According to DFT (PBEsol), La2Y3ScTe6 (space group C2/m) has a bulk modulus of 66 GPa.
At the HSE06 hybrid DFT level, Ti3TaCu2 intermetallic (space group P4/mmm) (remark: doubtful: this method may have relaxed the cell to another structure than the given one) shows a bulk modulus of 142 GPa.
At the DFT (PBEsol) level, the platinum iron nickel silicide Pt2Fe2NiSi2 (space group Cm) shows a bulk modulus of 210 GPa.
According to PET-MAD-S 1.6 (machine-learned potential), Al5 As4 P1 (space group Imm2) has a bulk modulus of 70 GPa.
According to PET-OMat-S (machine-learned potential), GaAlBi2 (space group I-42d) has a bulk modulus of 35 GPa.
According to SevenNet-0 (machine-learned potential), Ti5Fe4Rh (space group P4/mmm) has a bulk modulus of 180 GPa.
At the MACE-MPA-0 (machine-learned potential) level, the scandium copper tin sulfide ScCuSnS3 (space group Cmc21) shows a bulk modulus of 34 GPa.
At the DFT (PBEsol) level, NiAg8 intermetallic (space group I4/mmm) shows a bulk modulus of 127 GPa.
According to PET-MAD-S 1.6 (machine-learned potential), In1 S2 Se1 Y4 (space group I-4m2) has a bulk modulus of 70 GPa.
According to DFT (PBEsol), PdAuSn6Sb2 (space group C2) has a bulk modulus of 67 GPa.
According to MACE-MPA-0 (machine-learned potential), As1 Ba1 Mn2 P1 (space group I4mm) has a bulk modulus of 80 GPa.
At the PET-OMAD-S+D3(BJ) (machine-learned potential) level, As1 Br1 S1 (space group P21/m) shows a bulk modulus of 28 GPa.